Simulation summary

rutile titania, Zn atom occupying a Ti lattice site by DD-RSH-CAM → minimum Zn–O interatomic distance in charge state 0 1.97 Å, zinc displacement from the lattice site in the 0 charge state 0.22 Å
SiO2/Si(001) (biaxial strain: 1.5%, compressive), O atom (bonded to 2 Si at 1.65 to 1.68 Å with an angle of 137°; 2.9 Å from the defect's centre; 0.5 Å into the Si from the interface) at a Si vacancy (charge 0; 2.1 Å into the Si from the interface) in a stack by r2SCAN ΔSCF on HSE06 geometries (remark: atoms' shifts narrowly missed their lab check; one small model of the interface; includes this model's interface dipole) → O 1s BE shift (reference: mean peak position inside the amorphous SiO2, defect absent) -1.69 eV
amorphous InGaZnO_x (In/Ga/Zn molar ratio 10/1/1), O atom (bonded to 4 In; 2.82 Å from the defect) at an O vacancy holding one H (charge -1; as H on metal; the missing O was bonded to 4 In; nearest metals In at 2.0 Å, In at 2.5 Å, In at 2.5 Å, Ga at 2.7 Å and In at 3.2 Å) by DFT-r2SCAN (remark: such values missed their lab check; a learned potential made the glass; it may ionize in a larger cell; metals trap two of the electrons, and in HSE06 such forms are almost never as stable as charge +1; includes a lasting rearrangement of the glass; the sign means little, as η is near 1) → ¹⁷O quadrupole coupling constant (C_Q) 2.79 MHz, η (EFG) 0.95
4H-silicon carbide (space group P6_3mc), B atom occupying a C lattice site complexed with a F interstitial defect, 4H polytype, charge -1, spin 1/2, on the quasi-cubic site of C, about Cs symmetry, nucleus: Si with 3 C at 1.88 to 1.90 Å and 1 B at 1.91 Å, 1.91 Å from the atom with the most spin by DFT-HSE06 (remark: this charge is never the stable one) → Voronoi spin population of the atom 0.056 electrons, site-projected net spin of s character (PAW sphere) 0.004 electrons, integrated p spin density inside the atomic PAW sphere 0.025 electrons, N_d↑ − N_d↓ in the atom's PAW sphere 0.012 electrons